{"compound": "C12H20Ge2O2", "space_group": "P21/c", "method": "r²SCAN+rVV10 shifted to the HSE06 gap", "n(0)": 1.68, "ε∞": 2.83, "optical constant n at 589 nm": 1.73, "long-wavelength refractive-index anisotropy": 0.227, "birefringence Δn at 589 nm": 0.283, "direct optical absorption onset E_onset at 1 μm⁻¹ [eV]": 3.71}
{"compound": "monoclinic U2Lu3O10", "space_group": "#12", "method": "r²SCAN+U", "average Lu Bader charge [e]": 2.25, "average U Bader charge [e]": 2.94, "average O Bader charge [e]": -1.27}
{"compound": "La5Ru2Sn", "space_group": "I4/mcm", "method": "r2SCAN", "imaginary part of the dielectric constant due to interband transitions at 3 eV": 16, "imaginary part of the dielectric constant due to interband transitions at 5 eV": 6.0}
{"compound": "A-site-ordered perovskite Fe4Cu3CaO12", "space_group": "#204", "method": "r²SCAN+U", "density of states at the Fermi level [per eV per atom]": 0.095}